Calculated properties

The (10-10) surface plane of Y₃Pt₂AgIn₃ (P-62m, #189) (13.3 Å thick film) was studied in DFT-HSE06, where its work function Φ equals 3.46 eV.

Ta₇Fe₆ (R-3m, #166) was studied in DFT-PBEsol, where its D(E) averaged from about 0.4 eV below to about 0.4 eV above EF equals 1.055 states/eV per atom, its electron spin polarization in an energy window around EF equals -12.10 % and its largest atomic spin magnetic moment equals 1.240 μB.

A neutral Hg vacancy in β-Hg (I4/mmm) (32-atom cell, from the pure elements) was studied in DFT-HSE06 (remark: doubtful: it includes the strain energy of another functional's geometry), where its formation energy E_f equals -0.07 eV.

The (110) surface plane of Ti₃Nb₂Ru₅ (P4/mmm, #123) (8.7 Å thick film) was studied in DFT-HSE06, where its work function Φ equals 4.59 eV.

Within DFT-r2SCAN, calcium incorporated on the barium sublattice (CaBa) in Ba₂Au (I4/mmm, #139) (1 out of 18) is found to have a cell parameter a of 4.039 Å, a length of lattice vector c of 15.16 Å, an average nearest-neighbor distance at the 9-coordinate dopant site of 3.609 Å and a lattice volume change on a per-atom basis of -1.732 %.

W substituting for Si in SiN2 (Pa-3) (1 in 16) was studied in DFT-PBEsol, where its total spin moment ms of the cell equals 2 μB and its largest atomic spin magnetic moment equals 1.005 μB.

Within optB88-vdW, Co₃Ga₂Ge₂ (Immm, #71) is found to have a D(E) averaged from about 0.2 eV below to about 0.2 eV above EF of 0.546 states/eV per atom.

Within DFT-r2SCAN, Li₂BaSrBi₂ (P-3m1, #164) is found to have a heat of formation of -1.02 eV atom⁻¹.